In₂BaO₄ in No. 14, holes by r2SCAN with spin–orbit coupling -> thermoelectric power at 600 K and a carrier density of 1e+18 cm⁻³ 693 μV K⁻¹, thermoelectric power at 600 K and a carrier density of 1e+19 cm⁻³ 494 μV K⁻¹, thermoelectric power at 600 K and a carrier density of 1e+20 cm⁻³ 294 μV K⁻¹, thermoelectric power at 600 K and a carrier density of 1e+21 cm⁻³ 84 μV K⁻¹
CuBaN in No. 15, n-type conduction by HSE06 with spin–orbit coupling -> highest power factor normalised by the relaxation time at 300 K 2.3 ×10¹⁰ W/(m K² s), highest power factor normalised by the relaxation time at 600 K 6.0 ×10¹⁰ W/(m K² s), highest power factor normalised by the relaxation time at 900 K 11 ×10¹⁰ W/(m K² s)
Sn₄SrTe₅ in No. 71, holes by r2SCAN with spin–orbit coupling (remark: The undoped crystal's own electrons and holes change the coefficient by 10 μV/K or more up to 10¹⁸ per cm³ at 600 K and up to 10¹⁹ at 900 K, and the second set's often at heavier doping and lower temperature too. Those values hang on the gap, and on giving electrons and holes the same relaxation time. r2SCAN usually makes a gap too narrow. HSE06 gives these bands a gap of 0.48 eV) -> thermoelectric power at 900 K and a carrier density of 1e+18 cm⁻³ 51 μV K⁻¹, thermoelectric power at 900 K and a carrier density of 1e+19 cm⁻³ 267 μV K⁻¹, thermoelectric power at 900 K and a carrier density of 1e+20 cm⁻³ 214 μV K⁻¹, thermoelectric power at 900 K and a carrier density of 1e+21 cm⁻³ 88 μV K⁻¹
rhombohedral LaOF by r²SCAN -> F_vib(50 K) 47 meV/atom, F_vib(100 K) 45 meV/atom, F_vib(200 K) 33 meV/atom, F_vib(298 K) 11 meV/atom, F_vib(600 K) -94 meV/atom, F_vib(1000 K) -292 meV/atom
FeZnMg₁₄O₁₆ in No. 123 by r2SCAN+U -> average on-site harmonic force constant for magnesium 187 N/m, average on-site harmonic force constant for zinc 156 N/m, average on-site harmonic force constant for iron 194 N/m, average on-site harmonic force constant for oxygen 192 N/m
BaGe2O2N2 in Pbcn by r²SCAN (remark: has imaginary modes) -> lowest phonon frequency ω_min (imaginary shown as negative) -25 cm⁻¹, maximum phonon wavenumber 871 cm⁻¹
UO2(H2AsO4)2·H2O in C2/c by r2SCAN+rVV10 and r2SCAN -> vibrational frequency with the highest IR intensity 2972 cm⁻¹, integrated intensity of the strongest infrared absorption band 6683 km/mol, ΣI_IR 22254 km/mol, ωLO,max 3758 cm⁻¹
Co3(BO3)2 in Pnnm, at 300 K by r2SCAN+U -> a-axis lattice thermal conductivity 7.2 W m-1 K-1, κph ∥ b 6.3 W m-1 K-1, phonon thermal conductivity parallel to c 6.7 W m-1 K-1
WO3 in P4/nmm by r²SCAN -> bulk modulus 149 GPa [measured: WO3 (P21/c): bulk modulus 27 GPa]
PuKP₂S₇ in No. 14 by r2SCAN and PBEsol+U -> static dielectric constant κ 8.6
In₃SbO₇ in No. 63 by r²SCAN -> theoretical spin-orbit-corrected direct band-gap energy 1.48 eV
Cu2WSe4 in I-42m by HSE06 with spin–orbit coupling -> intrinsic carrier conc. (T = 900 K) 2.9e+15 cm^-3
CoVO4 in C2/m by r2SCAN+U -> average on-site harmonic force constant for cobalt 492 N/m, average on-site harmonic force constant for vanadium 584 N/m, average on-site harmonic force constant for oxygen 289 N/m
LaGaTeO6 in P-31c, at 600 K by r²SCAN -> phonon frequency at which cumulative κ_lat reaches 50% of the total 65 cm⁻¹, phonon frequency at which cumulative κ_lat reaches 90% of the total 226 cm⁻¹
Ba2SmSbO6 in Fm-3m, holes by HSE -> thermoelectric power at 300 K and a carrier density of 1e+18 cm⁻³ 750 μV K⁻¹, thermoelectric power at 300 K and a carrier density of 1e+19 cm⁻³ 552 μV K⁻¹, thermoelectric power at 300 K and a carrier density of 1e+20 cm⁻³ 355 μV K⁻¹, thermoelectric power at 300 K and a carrier density of 1e+21 cm⁻³ 167 μV K⁻¹
CoIn2GeO6 in R3 by r2SCAN+U -> specific heat cv at 298 K 0.419 kJ/(kg K)